DFT results

a learned potential, on a structure that the potential relaxed and DFT didn't predicts that Li4CN2F2 in C2/m, no. 12 has a mean atomic volume of the structure optimised with a machine-learned potential and not with DFT of 10.73 Å³/atom, a MLFF formation energy E_form of the MLFF-optimised structure without DFT re-optimisation of -1.767 eV atom⁻¹ and a ΔE_MLIP vs. competing phases (MLIP-relaxed, not DFT-relaxed) of 60 meV per atom.
a learned potential, on a structure that the potential relaxed and DFT didn't gives Ti2CSb2 in P-3m1 a mean atomic volume of the structure optimised with a machine-learned potential and not with DFT of 18.11 Å³/atom, a MLFF formation energy E_form of the MLFF-optimised structure without DFT re-optimisation of -0.589 eV atom⁻¹ and a ΔE_MLIP vs. competing phases (MLIP-relaxed, not DFT-relaxed) of 56 meV per atom.
a learned potential, on a structure that the potential relaxed and DFT didn't predicts that BaCu3S3 in P6_3/m, no. 176 has a mean atomic volume of the structure optimised with a machine-learned potential and not with DFT of 18.47 Å³/atom, a MLFF formation energy E_form of the MLFF-optimised structure without DFT re-optimisation of -0.825 eV atom⁻¹ and a ΔE_MLIP vs. competing phases (MLIP-relaxed, not DFT-relaxed) of 95 meV per atom.
a learned potential, on a structure that the potential relaxed and DFT didn't gives Nb2GeTe in Imm2, no. 44 a mean atomic volume of the structure optimised with a machine-learned potential and not with DFT of 19.25 Å³/atom, a MLFF formation energy E_form of the MLFF-optimised structure without DFT re-optimisation of -0.361 eV atom⁻¹ and a ΔE_MLIP vs. competing phases (MLIP-relaxed, not DFT-relaxed) of 202 meV per atom.
a learned potential, on a structure that the potential relaxed and DFT didn't gives Be4S3O13 in F-43c, no. 219 a mean atomic volume of the structure optimised with a machine-learned potential and not with DFT of 14.51 Å³/atom, a MLFF formation energy E_form of the MLFF-optimised structure without DFT re-optimisation of -2.174 eV atom⁻¹ and a ΔE_MLIP vs. competing phases (MLIP-relaxed, not DFT-relaxed) of 43 meV per atom.
a learned potential, on a structure that the potential relaxed and DFT didn't gives RbCaNbS4 in Pnma a mean atomic volume of the structure optimised with a machine-learned potential and not with DFT of 28.42 Å³/atom, a MLFF formation energy E_form of the MLFF-optimised structure without DFT re-optimisation of -1.478 eV atom⁻¹ and a ΔE_MLIP vs. competing phases (MLIP-relaxed, not DFT-relaxed) of 125 meV per atom.
a learned potential, on a structure that the potential relaxed and DFT didn't predicts that Pb4Ga3Al3O13 in P-43n, no. 218 has a mean atomic volume of the structure optimised with a machine-learned potential and not with DFT of 16.60 Å³/atom, a MLFF formation energy E_form of the MLFF-optimised structure without DFT re-optimisation of -2.177 eV atom⁻¹ and a ΔE_MLIP vs. competing phases (MLIP-relaxed, not DFT-relaxed) of 99 meV per atom.